Relaxed structures from a DFT study of Ca on Al's site next to Ge on Al's site in Al2O3 (R-3c)

They can include metastable forms, forms that only their symmetry keeps from distorting, and reference structures, such as a clean host or a free molecule. Many lattices were held, and may come from another functional. Learned potentials proposed many of the starting structures, and made any amorphous part.

A supercell with the defect (74 Al, 1 Ca, 1 Ge and 114 O atoms, charge -1, net moment 1 μB), relaxed in HSE06:
190
Lattice="4.7596 10.9917 -4.3321 7.1393 -9.6178 -4.3321 -11.8989 -1.374 -4.3321" pbc="T T T"
Al 0.023 0 -11.079
Al 0.02 -2.766 -10.598
Al -2.374 1.399 -10.598
Al 2.399 1.378 -10.589
O -0.917 -4.15 -9.78
O -3.184 -3.026 -9.777
O 1.671 -2.865 -9.755
O -0.548 -1.246 -9.776
O 6.231 0.001 -9.752
O -3.407 0.147 -9.777
O -0.707 1.281 -9.78
O 4.047 1.267 -9.75
O -3.113 2.878 -9.756
O -3.111 -5.445 -9.742
O 4.042 -1.255 -9.75
O 1.512 0.027 -9.743
O 1.656 2.846 -9.743
O -0.929 4.118 -9.749
O -3.129 5.375 -9.746
Al -4.763 -5.509 -8.906
Al 0.004 -5.495 -8.908
Ge -2.379 -1.375 -8.865
Al 2.393 -1.372 -8.906
Al 7.142 -1.382 -8.907
Al -0.003 2.749 -8.908
Al -4.768 2.757 -8.906
Al 4.762 2.75 -8.901
Al -2.415 6.856 -8.905
Al -4.759 -8.253 -8.424
Al -2.383 -4.169 -8.435
Al 2.387 -4.119 -8.426
Al -4.798 0.025 -8.435
Al 0.043 0.02 -8.435
Al 4.767 0.003 -8.424
Al 9.52 -0.001 -8.413
Al -2.386 4.125 -8.426
Al 2.374 4.101 -8.422
Al -4.757 8.252 -8.426
O -3.829 -9.621 -7.59
O -6.414 -8.355 -7.589
O -1.653 -8.357 -7.577
O -4.038 -6.781 -7.575
O 0.724 -6.756 -7.576
O -6.227 -5.515 -7.595
O -1.459 -5.521 -7.578
O 3.304 -5.483 -7.571
O -4.048 -4.273 -7.588
O 0.746 -4.249 -7.584
O 5.495 -4.236 -7.584
O -1.569 -2.753 -7.628
O -6.431 -2.644 -7.584
O 3.131 -2.637 -7.595
O 7.863 -2.65 -7.609
O -3.977 -1.388 -7.627
O 0.965 -1.371 -7.588
O 5.683 -1.378 -7.589
O 10.441 -1.372 -7.573
O -6.431 -0.099 -7.578
O 3.132 -0.109 -7.574
O 7.871 -0.113 -7.573
O -1.591 0.016 -7.627
O -4.055 1.52 -7.587
O 0.751 1.496 -7.578
O 5.487 1.494 -7.59
O 10.247 1.483 -7.572
O 3.304 2.745 -7.577
O -6.232 2.765 -7.575
O -1.453 2.769 -7.584
O 8.054 2.758 -7.609
O -4.041 4.028 -7.595
O 0.729 4.004 -7.577
O 5.48 4.018 -7.581
O -6.408 5.61 -7.589
O -1.663 5.601 -7.572
O 3.103 5.597 -7.578
O -3.839 6.875 -7.584
O -6.397 8.133 -7.609
O -1.657 8.128 -7.574
O -4.019 9.732 -7.581
O 0.907 6.839 -7.525
Al -7.145 -6.868 -6.739
Al -2.391 -6.879 -6.731
Al 2.371 -6.851 -6.726
Al -4.787 -2.785 -6.738
Al 0.046 -2.755 -6.739
Al 4.761 -2.755 -6.739
Al 9.508 -2.768 -6.747
Al -7.141 1.387 -6.731
Al -2.397 1.416 -6.738
Al 2.393 1.368 -6.731
Al 7.128 1.392 -6.747
Al -4.754 5.499 -6.739
Al -0.012 5.477 -6.726
Al 4.755 5.5 -6.737
Al -2.373 9.619 -6.736
Al 2.385 -9.602 -6.253
Al -4.772 -5.501 -6.252
Al -0.009 -5.496 -6.257
Al 4.764 -5.503 -6.259
Al -7.134 -1.367 -6.257
Al 2.39 -1.384 -6.252
Al 7.115 -1.383 -6.266
Al -9.524 2.729 -6.257
Al 0.004 2.739 -6.257
Al -4.756 2.76 -6.252
Al 4.747 2.761 -6.256
Al -2.376 6.876 -6.259
Al 2.363 6.865 -6.253
Al 7.132 6.869 -6.259
Ca -2.38 -1.375 -5.983
O 4.034 -9.733 -5.416
O 1.642 -8.13 -5.404
O 6.406 -8.146 -5.421
O -0.922 -6.875 -5.41
O 3.839 -6.862 -5.411
O -3.117 -5.658 -5.405
O 1.647 -5.618 -5.41
O 6.413 -5.622 -5.417
O -5.59 -4.059 -5.432
O -0.727 -4.018 -5.406
O 4.049 -4.025 -5.414
O -3.48 -3.016 -5.363
O 1.55 -2.813 -5.433
O 6.203 -2.763 -5.423
O -8.068 -2.739 -5.41
O -10.241 -1.48 -5.404
O -5.494 -1.484 -5.406
O -0.408 -1.507 -5.364
O 4.037 -1.491 -5.416
O -7.872 0.114 -5.41
O 1.699 0.128 -5.405
O 6.384 0.12 -5.448
O -3.251 0.399 -5.363
O -10.444 1.356 -5.417
O -5.72 1.406 -5.405
O -0.917 1.377 -5.406
O 3.847 1.385 -5.41
O -7.881 2.638 -5.411
O 1.656 2.638 -5.411
O -3.099 2.748 -5.432
O 6.359 2.669 -5.41
O -5.487 4.241 -5.416
O -0.717 4.234 -5.41
O 4.017 4.243 -5.417
O -3.298 5.517 -5.414
O 1.46 5.486 -5.404
O 6.205 5.5 -5.418
O -0.737 6.754 -5.411
O 4.022 6.768 -5.421
O 6.418 8.349 -5.411
O 1.653 8.359 -5.416
O 3.834 9.617 -5.417
Al 4.752 -8.243 -4.575
Al -2.387 -4.182 -4.557
Al 2.409 -4.147 -4.574
Al -9.517 -0.004 -4.569
Al -4.807 0.036 -4.557
Al 0.056 0.022 -4.557
Al 4.76 -0.005 -4.576
Al 2.377 4.121 -4.569
Al -2.373 4.159 -4.573
Al 4.765 8.249 -4.576
Al 2.371 -6.873 -4.094
Al -4.781 -2.798 -4.085
Al 4.759 -2.756 -4.094
Al 0.054 -2.743 -4.085
Al -7.154 1.389 -4.09
Al -2.412 1.416 -4.085
Al 2.401 1.378 -4.09
Al 0.007 5.488 -4.094
Al 4.753 5.499 -4.092
O 3.104 -5.39 -3.252
O -1.656 -2.849 -3.282
O -4.018 -1.263 -3.281
O -1.464 -0.011 -3.282
O 3.102 5.377 -3.258
O 0.928 -4.127 -3.242
O 3.119 -2.868 -3.239
O 0.763 -1.261 -3.193
O -6.222 0.009 -3.246
O 3.307 0.003 -3.244
O -4.049 1.29 -3.192
O 0.74 1.262 -3.246
O -1.65 2.866 -3.242
O 3.11 2.861 -3.244
O 0.92 4.109 -3.249
Al -2.379 -1.375 -2.407
Al 2.401 -1.376 -2.393
Al -0.001 2.741 -2.404
Al 0.012 -0.014 -1.921
